Within r2SCAN, the (111) surface of Mn3Al2B2 in Cmmm is found to have an E_vac − EF of 4.67 eV.

The (0001) surface plane of Sc5Pd3 in P6_3/mcm, #193 was studied in r2SCAN, where its E_vac − EF equals 3.17 eV.

The (100) surface plane of KB6 in Pm-3m, #221 was studied in r2SCAN, where its E_vac − EF equals 1.75 eV.

The (102) surface plane of CuPN2 in I-42d, #122 was studied in r2SCAN, where its E_vac − EF equals 5.50 eV.

Within r2SCAN, the (210) surface plane of HoRh4Si2 in Pnma, #62 is found to have an E_vac − EF of 3.70 eV.

Within r²SCAN+rVV10, the (201) surface of La5IrPb2 in Pbam is found to have an E_vac − EF of 3.15 eV.

Within r²SCAN+rVV10, the (110) surface plane of InIrO4 in P2/c, #13 is found to have an E_vac − EF of 6.57 eV.

The (011) surface plane of W2Mo3Si3 in Ibam, #72 was studied in r2SCAN, where its E_vac − EF equals 4.56 eV.

The (10-10) surface plane of CaIn2P2 in P6_3/mmc, #194 was studied in r2SCAN, where its E_vac − EF equals 3.44 eV.

Within r²SCAN+rVV10, the (102) surface plane of Cu2BeGeTe4 in I-42m, #121 is found to have an E_vac − EF of 5.26 eV.

The (112) surface plane of Cu4Au3Al in P4/mmm, #123 was studied in r2SCAN, where its E_vac − EF equals 4.95 eV.

The (131) surface plane of Hf4O in Cmce, #64 was studied in r²SCAN+rVV10, where its E_vac − EF equals 3.68 eV.